DFT (r2SCAN) run on HfWO5 (Pm) finished: first-shell O bond distance (max.) = 2.112 Å
DFT (PBEsol) run on BaSrZr2O6 (Amm2), +1.5% biaxial strain in the (100) plane finished: first-shell O bond distance (max.) = 2.162 Å, relative change in the (100) interplanar spacing = -0.805 %
DFT (r2SCAN) run on HfNbTi2O8 (Pmmm), under biaxial strain of -3.6% in the (001) plane finished: first-shell O bond distance (max.) = 2.057 Å, relative change in the (001) interplanar spacing = 1.612 %
DFT (PBE) run on H4MnO2BrCl (Cm), +1% uniaxial strain along [010] finished: first-shell O bond distance (max.) = 0.996 Å
DFT (PBEsol) run on güggenite (MgCu2O3) finished: first-shell O bond distance (max.) = 2.158 Å
DFT (PBE) run on TiVO4 (Pmc21), under biaxial strain of +2% in the (001) plane finished: first-shell O bond distance (max.) = 1.999 Å, relative change in the (001) interplanar spacing = -1.564 %
DFT (PBEsol) run on ordered Ge0.25Si0.75O2 (C2/m), under biaxial strain of +0.5% in the (001) plane finished: first-shell O bond distance (max.) = 1.901 Å, relative change in the (001) interplanar spacing = -0.478 %
DFT (PBEsol) run on Ca2FeMoO6 (P21/c), -1.5% biaxial strain in the (010) plane (remark: doubtful) finished: first-shell O bond distance (max.) = 1.940 Å, relative change in the (010) interplanar spacing = 1.493 %
DFT (PBE) run on MgScYO4 (Aem2), 12 GPa finished: first-shell O bond distance (max.) = 2.236 Å, volumetric strain = -9.801 %
DFT (PBEsol) run on InGa2AlO6 (Cm), +2% uniaxial strain along [010] finished: first-shell O bond distance (max.) = 2.203 Å, average transverse strain = -0.548 %
DFT (PBE) run on TiV2NbO8 (Cmmm), -0.5% uniaxial strain along [100] finished: first-shell O bond distance (max.) = 2.020 Å, average transverse strain = 0.070 %
DFT (PBE) run on brownmillerite Sr2In2O5 (Ima2), -1% uniaxial strain along [001] finished: first-shell O bond distance (max.) = 2.150 Å, average transverse strain = 0.280 %